Calculated properties

Crystal, Symmetry, Method, Remark, Electronic EO coefficient r33^el [pm/V], Electronic EO coefficient r13^el [pm/V], Electronic EO coefficient r23^el [pm/V], Electronic EO coefficient r51^el [pm/V], Electronic EO coefficient r42^el [pm/V]
Ba2Lu2O5, No. 46, DFT-r2SCAN, signs depend on the cell's orientation, -0.85, 0.44, 0.43, 0.44, 0.44